DFT results

Compound & System & Method & Remark & (A_∥ − A_iso)/2 for ¹⁰⁷Ag [MHz] \\
\hline
β-Si3N4 & Ag dopant on a Si site, charge +1, spin 2, about Cs symmetry, nucleus: Ag with 4 N at 2.02 to 2.05 Å, part of the defect, 2.03 Å from the atom with the most spin & r²SCAN on HSE06 geometries & transition-metal guests' couplings missed their lab check; the ground state is unsure; the orbital term is left out, and may be large & -1.73 \\